Crystal	Space group	Case	Method	Remark	γ_surf [J/m²]
(110) MnCo2Pd surface	P4mm, #99	5.8-Å-thick slab	GGA-PBE	-	1.9
(110) B32 lithium aluminide surface	-	6.7-Å-thick slab	r2SCAN+D3(BJ)	doubtful: it includes the strain energy of another functional's geometry	1.0
(11-20) O3-potassium chromium disulfide surface	-	5.4-Å-thick slab	LDA	doubtful: it includes the strain energy of another functional's geometry	0.8
Cu2InGaO4	P-3m1	(10-10) surface, 5.4 Å film	GGA-PBE	doubtful: it includes the strain energy of another functional's geometry	0.7
(010) ordered W0.5Mo0.5Ge0.5Si1.5 surface	Amm2, #38	9.1-Å-thick slab	PET-OMAD-S (machine-learned potential)	-	2.0
(110) Co2Cu surface	I4/mmm, #139	7.2-Å-thick slab	GGA-PBE	-	2.1
(001) CrMnAlSb surface	P2_1, #4	9.9-Å-thick slab	PET-OMat-S (machine-learned potential)	-	0.8
CSi7	P3m1	(11-20) surface, 3.6 Å film	GGA-PBEsol	-	0.8
ZnAl2	P-3m1	(10-10) surface, 12.1 Å film	r2SCAN+D4	doubtful: it includes the strain energy of another functional's geometry	1.1
PdPtSbSn	P3m1	(11-20) surface, 4.1 Å film	PET-OMAD-S (machine-learned potential)	-	0.8
(110) NbVO4 surface	I4_1md, #109	9.4-Å-thick slab	MACE-MPA-0 (machine-learned potential)	-	0.9
(100) CoPtNi2Si4 surface	P2_1/m, #11	7.7-Å-thick slab	GGA-PBE	-	1.7
(001) scheelite thorium germanate surface	-	5.7-Å-thick slab	MACE-MPA-0+D3(BJ) (machine-learned potential)	-	1.2
(0001) TaSi surface	P6_3/mmc, #194	14.8-Å-thick slab	r²SCAN	doubtful: it includes the strain energy of another functional's geometry	1.4
Hf2Ti2C3N	R-3m	(11-20) surface, 6.3 Å film	PET-OMAD-S (machine-learned potential)	-	3.3
(100) Na4MgTe2Cl2 surface	I4/mmm, #139	11.8-Å-thick slab	GGA-PBE	-	0.1
(0001) Ta2MoCo9 surface	R-3m, #166	12.3-Å-thick slab	SevenNet-l3i5 (machine-learned potential)	-	2.2
(010) RbRu2Ge2 surface	Fddd, #70	8.0-Å-thick slab	optB88-vdW	doubtful: it includes the strain energy of another functional's geometry	1.3
WMoN2	Imm2	(100) surface, 7.2 Å film	MACE-MPA-0 (machine-learned potential)	-	2.1
kotulskite (palladium monotelluride)	-	(11-20) slab, 4.2-Å-thick slab	LDA	doubtful: it includes the strain energy of another functional's geometry	0.7
(110) Li3In surface	Fm-3m, #225	4.7-Å-thick slab	GGA-PBEsol	doubtful: it includes the strain energy of another functional's geometry	0.6
(11-20) L11 PtPd surface	-	5.5-Å-thick slab	PET-OMAD-S (machine-learned potential)	-	2.1
(110) Ni2AuSn surface	Fm-3m, #225	4.3-Å-thick slab	PET-OMat-S (machine-learned potential)	-	1.0
(100) B11 TiCu surface	-	6.2-Å-thick slab	GGA-PBEsol	-	2.3
(010) 2-manganese tetraphosphide surface	P-1, #2	16.3-Å-thick slab	MACE-MPA-0 (machine-learned potential)	-	0.8
(0001) corundum-type indium(III) oxide surface	R-3c, #167	9.8-Å-thick slab	optB88-vdW	doubtful: it includes the strain energy of another functional's geometry	1.3
(100) ordered W0.6Mo0.4 surface	C2/m, #12	6.5-Å-thick slab	EAM (force field)	-	3.0
MgZnSe2	P3m1	(11-20) surface, 8.2 Å film	MACE-MPA-0+D3(BJ) (machine-learned potential)	-	0.5
(11-20) CoPd surface	R-3m, #166	8.0-Å-thick slab	MEAM (force field)	-	2.0
(100) Be2Cd3S4Te surface	I-4m2, #119	7.7-Å-thick slab	GGA-PBEsol	-	0.3
(11-20) MoSiC2 surface	R3m, #160	4.7-Å-thick slab	PET-OMat-S (machine-learned potential)	-	1.9
La3PTe2	I4/mmm	(110) surface, 6.3 Å film	GGA-PBEsol	-	0.5